First-principles data

clean Ru(0001) surface, band of the scissor of CH2 bonded to N and Ru (mixed with the umbrella of CH3 bonded to N; one mode per cell) at the reacting site after the step NMe2* → MeN=CH2* + H* (earlier: NMe2 is adsorbed alone), A_cell = 1.0 nm² by r2SCAN+rVV10 (remark: such values missed their lab check in r2SCAN+rVV10; the product may have lower forms) -> harmonic vibrational wavenumber ν̃ 1441 cm-1
gallium(III) nitride, Al–Si defect pair (Al_Ga–Si_Ga), charge +1, Cs symmetry, local vibrational mode: the 2nd highest of 9 found about its light atoms, mainly a stretch of N-Si by PBEsol at r2SCAN's lattice (remark: further local modes may be missing; may lie within the host's longitudinal optical band) -> ω_harm 756 cm-1
amorphous SiO2 with a surface OH density of 4.1 nm⁻², band of the Si-O stretch of OH bonded to Ru and Si (mixed with the Si-O stretch of OH bonded to Si; one mode per cell) at the reacting site before the step O-H* + O-Ru(C5H5)* → (O)2Ru* + CpH (earlier: RuCp2 binds at O-H and loses Cp as CpH), A_cell = 1.5 nm² by rev-vdW-DF2 (remark: such values missed their lab check in r2SCAN+rVV10; one small patch, and a learned potential made the glass) -> harmonic vibrational wavenumber ν̃ 892 cm-1
polar orthorhombic hafnia (space group Pca2_1), C–Mg defect pair (C_O–Mg_Hf), charge +2, at a 3-fold site of O, C1 symmetry, local vibrational mode: the 2nd highest of 3, mainly a stretch of O-C by HSE06 at r2SCAN's lattice (remark: its lab check passed, but had no case like this) -> ω_harm 1255 cm-1